Simulation summary

ordered Mg0.5Cd0.25Zn0.25Se (space group I-42m, no. 121), neutral V_Se center | DFT-r2SCAN | energy to create a vacancy of the most electronegative constituent 3.70 eV | total magnetic moment difference (cell with one vacancy minus perfect cell) 0.00 μ_B